Simulation summary

Formula	Space group	Case	Theory	Remark	Result	measured
H$_{5}$As$_{3}$O$_{10}$	P-1	-	r2SCAN+D3(BJ)	-	calculated bandgap 4.09 eV	-
GaAlN$_{2}$	P3m1	Vac$_\text{Ga}$[0] (site 3 of 3), 48-atom simulation cell	PBE	-	average outward displacement of the defect's nearest neighbors 0.179 Å; largest host-atom relaxation distance 0.238 Å	-
Sr$_{4}$Se$_{3}$S	Pm-3m	-	r²SCAN	-	density 4.270 g/cc; mean distance to the closest neighbouring atom 3.111 Å; lattice constant a 6.222 Å; average distance d$_{avg}$ from Se to the 6 nearest atoms 3.111 Å; average distance d$_{avg}$ from S to the 6 nearest atoms 3.111 Å	-
GeSiO4	Cmmm	(010) surface, 9.2 Å film	PBEsol	-	calculated bandgap 1.93 eV	-
InAl$_{3}$	-	film, in (0001) orientation,, approximately 8 Å thick, with Cd on the outermost In sites	MS2	doubtful	vacuum work function 3.92 eV	-
W3MoSe8	Pmm2	neutral W vacancy (site 1 of 3), 24-atom cell	PBE+D3(BJ)	doubtful: the moment doesn't fit the electron count, so bands are partly filled on this k-mesh	net spin magnetization integrated over the cell 0.750 μB; largest atomic spin magnetic moment 0.107 μB	-
In2GaAlP3Sb	Pmm2	-	PBEsol	-	mixing energy relative to Ga$_{3}$AlP$_{3}$Sb and In$_{3}$AlP$_{3}$Sb in the Pmm2 structure 6.279 meV per atom	-
CdCl$_{2}$	-	Se$_\text{Cl}$ in a sheet, site fraction 1/24	r²SCAN	-	lattice constant a 3.873 Å; thickness excluding van der Waals radii 2.917 Å; avg. dopant–NN distance (3 neighbors) 2.688 Å; ΔA$_{atom}$/A$_{atom}$ 1.182 %	-
Ni4Si3Ge	Pm	-	PET-OMat-S (machine-learned potential)	-	polycrystalline transverse sound velocity 3.003 km/s; θ$_{D}$ from the mean sound velocity 432.1 K	-
FeCoB$_{2}$	Pmn2$_{1}$	-	PET-OMat-S (machine-learned potential)	-	Voigt–Reuss–Hill shear modulus 139.8 GPa; aggregate Young's modulus Y (VRH) 358.7 GPa	-
V$_{2}$ClF$_{2}$Br$_{3}$	-	2D sheet	r2SCAN+rVV10	-	calculated bandgap 0.48 eV	-
(100) Mn$_{2}$SiGe surface	P2$_{1}$	thickness t = 13.7 Å	PBEsol	-	electronic DOS in a window of about ±0.2 eV centered on the Fermi energy 0.625 states/eV per atom; electron spin polarization in an energy window around E$_{F}$ -30.57 %; largest atomic spin magnetic moment 2.704 μB	-
SnPbZrTiO$_{6}$	R3m	-	PBEsol	-	c$_{13}$ 74.93 GPa; c$_{33}$ 194.4 GPa; c$_{44}$ 26.17 GPa; ν$_{VRH}$ 0.355; speed of sound (longitudinal, polycrystalline) 5.166 km/s; polycrystalline transverse sound velocity 2.449 km/s	-
BaPtSi$_{3}$	I4mm	Fe$_\text{Pt}$, site fraction 1/5	PBEsol	-	electronic DOS in a window of about ±0.4 eV centered on the Fermi energy 0.352 states/eV per atom	-
TiWPd2Si4	P4/mmm	neutral Pd-on-W antisite, 32-atom cell, from the pure elements	PBEsol	-	energy of formation -0.29 eV	-
(010) Ag$_{4}$SeTe surface	Pc	thickness t = 4.3 Å	HSE06@PBE	-	calculated smallest direct gap 2.155 eV	-
Bi2SbSe3	P-3m1	-	LDA	-	electronic DOS in a window of about ±0.4 eV centered on the Fermi energy 0.525 states/eV per atom	-
(11-20) InAlPSb surface	R3m	thickness t = 8.5 Å	r²SCAN	-	surface energy γ 0.63 J m-2	-
NbSi$_{2}$C$_{3}$	I-4m2	Sb$_\text{Nb}$, site fraction 1/5	PBEsol	-	lattice constant a 3.143 Å; lattice constant c 14.15 Å; avg. dopant–NN distance (4 neighbors) 2.161 Å; relative change in mean atomic volume 0.608 %	-
HfTiO4	P2/c	-	PBE	-	calculated bandgap 2.76 eV	HfTiO4 (orthorhombic, Pbcn): optical gap = 3.42 eV (nanostructure, nanocrystalline sputtered film, allowed indirect transition, optical transmission)
EuB6	Pm-3m	neutral B interstitial, 28-atom cell, Eu-rich	r2SCAN+D4	-	energy of formation 4.77 eV	-
Mo$_{2}$SSe$_{3}$	P3m1	Mo$_\text{i}$[0], 24-atom supercell, elemental reference states	rev-vdW-DF2	doubtful: it includes the strain energy of another functional's geometry	energy of formation 3.30 eV	-
(100) LiFeAs surface	P4/nmm	thickness t = 9.3 Å	LDA	doubtful	vacuum work function 4.41 eV	-
NiSe	P4/nmm	2D sheet, 2-layer-thick film	LDA	-	vacuum work function 5.09 eV	-
Au2Pb	Fd-3m	neutral Au vacancy, 24-atom cell	PBE	-	average outward displacement of the defect's nearest neighbors -0.060 Å; largest host-atom relaxation distance 0.069 Å	-
Ti$_{4}$Mn$_{2}$BeOs	P4/mmm	-	PBEsol	doubtful: it includes the strain energy of another functional's geometry	mixing energy relative to Ti$_{2}$MnOs and Ti$_{2}$MnBe in the Fm-3m structure 20.35 meV per atom	-
(10-10) ZrTi$_{2}$N$_{3}$ surface	P-3m1	thickness t = 8.0 Å	PBEsol	-	vacuum work function 4.05 eV	-
Os$_{4}$Cd$_{3}$Si$_{3}$	C2/m	Vac$_\text{Cd}$[0] (next to 4 Cd and 8 Os), 30-atom supercell, elemental reference states	r²SCAN	-	energy of formation 0.11 eV	-
Co$_{2}$NiCu$_{3}$	P-3m1	Pd$_\text{Co}$, Pd doping level: 25%	LDA	-	electronic DOS in a window of about ±0.4 eV centered on the Fermi energy 0.869 states/eV per atom; electron spin polarization in an energy window around E$_{F}$ -53.58 %; net spin magnetization integrated over the cell 6.133 μB; largest atomic spin magnetic moment 1.659 μB	-
TiSnO$_{4}$	I-4m2	Sb$_\text{Sn}$, site fraction 1/5	LDA	doubtful	avg. dopant–NN distance (6 neighbors) 1.980 Å	-
ZrSnO4	I41/a	-	PBE	doubtful: the cell and its end members may not have kept one structure	mixing energy relative to ZrO$_{2}$ and SnO$_{2}$ in the P42/nmc structure -15.14 meV per atom	-
tetragonal Na$_{3}$PS$_{4}$	P-42$_{1}$c	-	MACE-MPA-0 (machine-learned potential)	-	formation energy from the elements -0.89 eV/atom	-